DFT results

| Formula | Space group | Case | Method | Result |
|---|---|---|---|---|
| In4GeSb2Te | I-42m | holes | HSE06 with spin–orbit coupling | Seebeck coefficient at 300 K and a carrier concentration of 1e+18 cm⁻³ 377 μV K⁻¹; Seebeck coefficient at 300 K and a carrier concentration of 1e+19 cm⁻³ 208 μV K⁻¹; Seebeck coefficient at 300 K and a carrier concentration of 1e+20 cm⁻³ 80 μV K⁻¹; Seebeck coefficient at 300 K and a carrier concentration of 1e+21 cm⁻³ 27 μV K⁻¹ |
| Sr2Ge3O8 | C2/m | valence-band holes | r2SCAN with spin–orbit coupling | Seebeck coefficient at 600 K and a carrier concentration of 1e+18 cm⁻³ 812 μV K⁻¹; Seebeck coefficient at 600 K and a carrier concentration of 1e+19 cm⁻³ 613 μV K⁻¹; Seebeck coefficient at 600 K and a carrier concentration of 1e+20 cm⁻³ 415 μV K⁻¹; Seebeck coefficient at 600 K and a carrier concentration of 1e+21 cm⁻³ 215 μV K⁻¹ |
| CaMgTe2 | R-3m | - | r2SCAN+rVV10 | ω_max 258 1/cm; highest zone-centre LO frequency 258 1/cm; arithmetic mean of the phonon frequencies 129 1/cm; Debye temp. (from avg. phonon frequency) 247 K; largest frequency gap in the phonon band structure 19 1/cm; E_ZPE 23.9 meV per atom |
| RbSb2(PO4)(SO4)2 | P-1 | valence-band holes | r2SCAN with spin–orbit coupling | Seebeck coefficient at 900 K and a carrier concentration of 1e+18 cm⁻³ 778 μV K⁻¹; Seebeck coefficient at 900 K and a carrier concentration of 1e+19 cm⁻³ 579 μV K⁻¹; Seebeck coefficient at 900 K and a carrier concentration of 1e+20 cm⁻³ 381 μV K⁻¹; Seebeck coefficient at 900 K and a carrier concentration of 1e+21 cm⁻³ 182 μV K⁻¹ |